aqueous [Zn(C3H4N2)2(OH)(H2O)]⁺ ion, distorted tetrahedral, singlet, ligand bound by 2 ring N, protonated at ring N ×2; ligand, in any protonation state: imidazole
functional: B3LYP-D4/C-PCM with no outer waters
bond length from Zn to the ligand's ring N: 2.012 Å
bond length from Zn to hydroxide: 1.908 Å
bond length from Zn to water: 2.134 Å